Simulation summary

tetragonal PdHf2 (I4/mmm), ε_biax = +1% in the (001) plane by SevenNet-0 (machine-learned potential) (remark: without LO-TO splitting) => maximum zone-center phonon frequency (no LO-TO splitting) 151 cm⁻¹
cubic Ga2Au (Fm-3m), at 2.5 gigapascals by PBEsol => density of electronic states g(E) within roughly 0.2 eV on either side of the Fermi level 0.293 states/eV per atom, ⟨v_F⟩ 11.29 10⁵ m/s, direction-averaged Drude plasma frequency 7.661 eV, product of resistivity and electron mean free path, averaged over directions 10.40 10⁻¹⁶ Ω m²
BN (F-43m), +2% biaxial strain in the (111) plane, other dimensions held by PBEsol => m_e* 0.38 m_0
Nb2C (P-3m1) by r2SCAN => phonon contribution to the basal-plane electrical resistivity at 300 K 24.61 μΩ·cm, 300 K lattice-scattering resistivity along c 20.43 μΩ·cm, electron-phonon mass enhancement parameter λ 0.207, conduction-electron mean free path at 300 K 12.97 nm [experiment: Nb2C (hcp, P63/mmc): resistivity 65 μΩ cm (298 K)]
trigonal Bi2Mg2Ca (P-3m1) by r2SCAN+D3(BJ) => m_e* 0.30 m_0
Ru3Ir (P-6m2) by RPBE => volume per atom 14 Å3/atom
4H-Ag (P63/mmc), initial structure: P63/mmc by PBE => density of electronic states g(E) within roughly 0.2 eV on either side of the Fermi level 0.275 states/eV per atom, structural energy difference ΔE relative to the fcc phase 3.41 meV/atom
c-Si by PBEsol (remark: without LO-TO splitting) => maximum zone-center phonon frequency (no LO-TO splitting) 508 cm⁻¹ [experiment: highest zone-centre phonon 15.56 THz (diamond, Raman spectroscopy)]
trigonal ordered Ga0.5Al0.5N (P3m1) by GW (G₀W₀@PBE) => calculated bandgap 4.3 eV
tetragonal BeH2 (P42/mnm) by LDA => bulk modulus 90 GPa
cubic NiHfGe (F-43m) by PBEsol => directionally averaged hole effective mass (harmonic mean) 0.531 m_0, shear modulus (VRH average) 91.02 GPa, aggregate Young's modulus Y (VRH) 229.5 GPa, single-crystal elastic constant C11 275.5 GPa, single-crystal elastic constant C12 101.9 GPa
half-Heusler NiMgSb by PBEsol => density of electronic states g(E) within roughly 0.2 eV on either side of the Fermi level 0.471 states/eV per atom, ⟨v_F⟩ 6.869 10⁵ m/s, shear modulus (VRH average) 48.28 GPa, aggregate Young's modulus Y (VRH) 123.5 GPa, single-crystal elastic constant C11 160.1 GPa, single-crystal elastic constant C12 59.63 GPa